| crystal | space group | method | lowest direct exciton binding energy [eV] | E_opt (first bright exciton) [eV] | index of refraction n at a wavelength of 589 nm accounting for electron-hole attraction |
|---|---|---|---|---|---|
| CsPbInCl6 | P312 | HSE06+BSE | 1.328 | 3.441 | 1.895 |
| K4TlF5 | I4 | HSE06+BSE | 1.775 | 3.956 | 1.739 |